DFT results

[Cr(C3H4N2)(OH)(H2O)4]2+ (solvent: water) (octahedral, quartet, ligand bound by 1 ring N, protonated at ring N; ligand, in any protonation state: pyrazole) was studied in B3LYP-D4/C-PCM with 12 explicit outer waters, where its average distance from chromium to the nitrogen donor in the ligand's ring equals 2.048 Å, its average Cr–OH bond length equals 1.906 Å, its average chromium–water bond length equals 2.023 Å, its hydrogen-bond number NHB (donor: solute, acceptor: outer waters) equals 9 and its H-bond count with outer waters (solute as acceptor) equals 2.